Simulation summary

| Compound | Space group | Method | Result | observed |
|---|---|---|---|---|
| LiNdSe2 | No. 166 | r2SCAN+rVV10 | crystal density 5.22 g cm⁻³; ΔE vs. competing phases 6 meV per atom | - |
| AlPO4 | No. 82 | DFT (r2SCAN) | crystal density 1.69 g cm⁻³; ΔE vs. competing phases 22 meV per atom; energy of cohesion 5.90 eV atom⁻¹ | AlPO4 (trigonal, P3121): density = 2.566 g/cm³ (293 K) |
| NaScPBr7 | No. 2 | r2SCAN+rVV10 | crystal density 3.56 g cm⁻³; ΔE vs. competing phases 41 meV per atom; energy of cohesion 3.19 eV atom⁻¹ | - |
| YPdSi | No. 59 | DFT (r2SCAN) | crystal density 6.60 g cm⁻³; ΔE vs. competing phases -42 meV per atom; energy of cohesion 5.35 eV atom⁻¹; DOS(EF) 0.29 per eV per atom | - |